Computed values

* Si(100)-(2×1)-H phase with all dimers doubly occupied as H–Si–Si–H, band of the antisymmetric Mo-O stretch of O bonded to Mo (one mode per cell) at the reacting site after the step Si-H* + MoO2Cl2 → Si-MoO2Cl* + HCl, 1.2 nm² cell: rev-vdW-DF2 (remark: the product may have lower forms) harmonic wavenumber 939 cm-1
* amorphous InGaZnO_x (In/Ga/Zn molar ratio 2/3/1), Ga atom (with a share of the trapped electrons; neighbours O at 1.87, 1.88 and 1.99 Å; nearest metal Ga at 2.65 Å; 2.61 Å from the defect) at an O vacancy holding one H (charge -1; as H on metal; the missing O was bonded to 1 In and 2 Ga; nearest metals Ga at 2.0 Å, In at 2.1 Å, Ga at 2.2 Å, Ga at 2.6 Å and Ga at 3.4 Å): LAK on r2SCAN geometries (remark: such values missed their lab check; a learned potential made the glass; it may ionize in a larger cell; metals trap two of the electrons, and in HSE06 such forms are almost never as stable as charge +1) quadrupole coupling C_Q of ⁷¹Ga 22.8 MHz, field-gradient asymmetry η 0.81